Calculated properties

Formula	Space group	System	Method	Remark	Result	expt.
CI3F	#62	-	rVV10	doubtful	mean electron effective mass 1.54 electron masses	-
Sr2IrRhZn4	#38	-	HSE06	-	volume 22 Å³ per atom	-
RhPdNi2Ga2	P4mm	-	PBEsol	-	formation energy -0.4 eV per atom	-
Nb2O5	#51	biaxial ε_∥ = -1%, (001) plane	PBEsol	-	mean electron effective mass 0.52 electron masses	Nb2O5 (α): electron mass = 4 m_e (oxygen-deficient, n-type, Seebeck effect)
Ca2MnS3	C2/m	at 2 GPa	HSE06	-	net magnetic moment 0.0 μB per atom	-
Pd4CuIn	#12	-	optB86b-vdW	-	density of states within about 0.2 eV of the Fermi level 0.440 states/eV per atom	-
HgSnF6	R-3	on the lattice of HgVF6	QSGW	-	calculated band gap 7.5 eV	-
C4H3F2N	#61	-	LDA	-	mean electron effective mass 0.58 electron masses	-
SrCu2O3	#59	-2% uniaxial deformation along [001]	BLYP	-	density of states within about 0.4 eV of the Fermi level 0.337 states/eV per atom; energy relative to the unstrained cell 1.739 meV/atom; uniaxial stress, positive in tension -1.938 GPa	-
C4H10N2O2	Pnma	-0.8% biaxial strain in the (100) plane	revPBE0	-	calculated smallest direct gap 7.013 eV	-
ZnTiH6	#166	-	PBEsol	-	density of states within about 0.2 eV of the Fermi level 0.328 states/eV per atom	-
BaCaGeS4	P21/m	-2% uniaxial strain along [100]	evGW0@PBEsol	-	calculated band gap 4.2 eV	-
Cu2InBi	#99	in the unit cell of Ni2InBi	LDA	-	density of states within about 0.2 eV of the Fermi level 0.312 states/eV per atom; mean Fermi velocity 10.18 10⁵ m/s	-
Rb3SbF6	#146	biaxial ε_∥ = +1%, (0001) plane	PBEsol+D3(BJ)	doubtful	hole mass (harmonic mean over directions) 7.180 m_e	-
OsAlO4	#14	-	MACE-MPA-0 (machine-learned potential)	-	lowest optical phonon at the zone centre (negative if imaginary) 122.2 cm⁻¹	-
ZnGeO3	R32	on the lattice of NiGeO3	SevenNet-l3i5 (machine-learned potential)	-	bulk modulus 214 GPa	-
LuGa2Al2	#139	-	PBEsol	-	calculated band gap 0.0 eV	-
USb	#194	initialized in the wurtzite phase	MS0	-	density of states within about 0.2 eV of the Fermi level 0.806 states/eV per atom; mean Fermi velocity 1.511 10⁵ m/s; spin polarisation near the Fermi level 78.98 %; largest spin moment on one atom 2.701 μB; energy relative to the rocksalt structure 362.6 meV/atom	USb (NaCl type, Fm-3m): ordered moment = 2.8 μB (for U)
9R-BaSiO3	-	-	TPSS	doubtful: it includes the strain energy of another functional's geometry	formation energy -2.9 eV per atom	BaSiO3 (amorphous): formation enthalpy = -376 kcal/mol (298 K, glassy)
InAsS3Se	#1	-	r²SCAN	-	transverse speed of sound in a polycrystal 1.701 km/s; elastic Debye temperature 186.9 K	-
rutile VO2	#136	up-down-up-down spin configuration	BEEF-vdW	-	density of states within about 0.4 eV of the Fermi level 0.844 states/eV per atom	-
Y2Mn3CoGa4	P-4m2	-	PBEsol	not the ground state	formation energy -0.3 eV per atom	-
Nb3Si5C6Ge2	#156	-	HSE06	-	density of states within about 0.4 eV of the Fermi level 0.239 states/eV per atom	-
Mn6CoPtNi4	#38	-	PBEsol	-	density of states within about 0.4 eV of the Fermi level 0.759 states/eV per atom; spin polarisation near the Fermi level -11.65 %; largest spin moment on one atom 3.502 μB	-
BaIrO2	#63	-	MGGAC	-	density of states within about 0.2 eV of the Fermi level 0.400 states/eV per atom	-
YAsO4	P21/c	-	rSCAN	-	formation energy -2.4 eV per atom	-
Sc2InTe	#166	-	HSE06	-	volume 25 Å³ per atom	-
Nb5CN4	R-3m	at 10 GPa	r²SCAN	-	volume 11 Å³ per atom	-
In3Ga3P2As4	#156	biaxial ε_∥ = +0.8%, (11-20) plane	r²SCAN	-	energy relative to the unstrained cell 1.233 meV/atom; mean in-plane stress, positive in tension 1.086 GPa	-
TiAgAl	#194	-	PET-OMat-S (machine-learned potential)	-	bulk modulus 107 GPa	-
Pb2CdSnTe4	R3m	-	HSE06	-	volume 32 Å³ per atom	-
ZnS	#156	(10-10) biaxial strain, ε_∥ = +2%, ε_⊥ = 0	HSE06	-	calculated smallest direct gap 3.154 eV	unstrained ZnS (zincblende, F-43m): band gap = 3.66 eV (300 K)